Calculated properties

r²SCAN+rVV10 gives Y6Ge3TeS2 (C2/m) a bare plasma frequency ω_pl of 2.10 eV, an rms Fermi velocity ⟨v_F²⟩^(1/2) of 5.32 ×10⁵ m/s, a ρ·λ of 62.2 ×10⁻¹⁶ Ω m², an ω_p,min of 1.89 eV, a maximum Drude plasma frequency of 2.23 eV and a ρλ product along the best axis of 56.0 ×10⁻¹⁶ Ω m².
DFT (r2SCAN) predicts that InGa14Sn (Amm2, no. 38) has a bare plasma frequency ω_pl of 7.19 eV, an rms Fermi velocity ⟨v_F²⟩^(1/2) of 10.5 ×10⁵ m/s, a ρ·λ of 10.8 ×10⁻¹⁶ Ω m², an ω_p,min of 6.02 eV, a maximum Drude plasma frequency of 9.03 eV and a ρλ product along the best axis of 7.36 ×10⁻¹⁶ Ω m².